DFT results

galena (lead sulfide), (001) slab, 11.8 Å thick layer by hybrid DFT (HSE06) → theoretical Eg 1.79 eV; vs measured: bulk PbS (Fm-3m): band gap 0.41 eV (bulk)
orthorhombic Ag2Se (silver selenide) [P212121], (100) slab, 9.0 Å thick layer by DFT (LDA) → electron affinity (EA) 4.57 eV
cubic ordered AlAs0.25P0.75 [P-43m] by revPBE+D3(BJ) → formation energy -0.48 eV/atom
1T-hafnium disulfide, free-standing 2D crystal, thickness of 2 layers by HSE06@PBE → ionisation energy 6.92 eV
MgSnSb2 [R3m], (11-20) surface, 6.9 Å film by DFT-PBEsol → theoretical Eg 0.00 eV
ZrTiSi2 [Pmn21], Al substituting for Si (next to 2 Si, 4 Ti and 3 Zr), 1 in 16 by DFT-PBE (remark: doubtful: it includes the strain energy of another functional's geometry) → substitution energy 0.71 eV
monoclinic Co-Cu compound CoCu4 [C2/m] by DFT-PBEsol → formation energy 0.10 eV/atom
cubic ordered Zn0.75Cd0.25Se [P-43m], In substituting for Cd, 1-in-4 replacement by PBE+D3(BJ) (remark: doubtful: it includes the strain energy of another functional's geometry) → substitution energy 1.11 eV
rhombohedral scandium aluminum indium oxide (ScAl2InO6) [R3], neutral Al vacancy (site 1 of 2), supercell of 40 atoms by DFT-PBEsol → total magnetic moment per cell 3 μB, maximum local spin moment 0.330 μB
W2SSe3 [Pmc21] by DFT (r2SCAN) → theoretical direct gap Eg,dir 1.446 eV
monoclinic ordered In0.6Al0.4As0.2Sb0.8 [Cm] by DFT-PBE → lattice constant a 14.96 angstrom, b-axis length 4.506 angstrom, unit-cell parameter c 11.04 angstrom, crystallographic density Dx 4.938 g/cm3, avg. NN distance rNN 2.688 angstrom, cell angle beta (conventional cell) 119.8 deg
hexagonal WSeTe [P63mc], neutral Se vacancy, pure-element reservoirs, 24-atom supercell by DFT-PBE (remark: doubtful: it includes the strain energy of another functional's geometry) → formation energy 3.46 eV
rhombohedral zinc platinum arsenide (ZnPtAs2) [R3m] by DFT-PBEsol → mean atomic volume 21.6 A^3/atom
rutile hafnium oxide(001) slab [P42/mnm], 8.1 Å thick layer by DFT-PBE → ionisation energy 5.22 eV
Ti4CN3 [R-3m], O substituting for C, 1 in 4 by SevenNet-0 (machine-learned potential) → substitution energy -3.78 eV
tetragonal cadmium copper fluoride (CdCuF4) [I4/mcm], Ag substituting for Cu, 1-in-4 replacement by DFT-PBE → total magnetic moment per cell 2 μB, maximum local spin moment 0.710 μB
zinc-blende gallium bismuthide(110) slab [F-43m], 11.2 Å thick layer by DFT (r2SCAN) → electron affinity (EA) 4.03 eV
rhombohedral Ti4C3N(11-20) slab [R-3m], 4.6 Å thick layer by DFT (r2SCAN) (remark: doubtful: it includes the strain energy of another functional's geometry) → surface energy γ 3.84 J/m²
dhcp aluminum(0001) slab, 11.6 Å thick layer by DFT (r2SCAN) → theoretical Eg 0.00 eV; vs measured: bulk Al (phase not stated): band gap 0 eV (a metal, no gap)
MnFePBr [Pmm2], sheet, 4 layers by DFT (LDA) (remark: doubtful) → WF 5.29 eV
rhombohedral ordered AlP0.2As0.6Sb0.2 [R3m], neutral Sb-on-As antisite defect (site 2 of 3), pure-element reservoirs, 70-atom supercell by DFT-PBEsol → formation energy 0.79 eV
orthorhombic gallium aluminum arsenide (Ga2AlAs3) [Imm2], (010) slab, 12.2 Å thick layer by PBE0@PBE → electron affinity (EA) 3.55 eV
beta1-Cu3Al [Fm-3m] by DFT-PBE → mean atomic volume 12.6 A^3/atom
rhombohedral RbSbF6 (rubidium hexafluoroantimonate) [R-3], (11-20) slab, 11.6 Å thick layer by DFT-PBEsol → surface energy γ 0.08 J/m²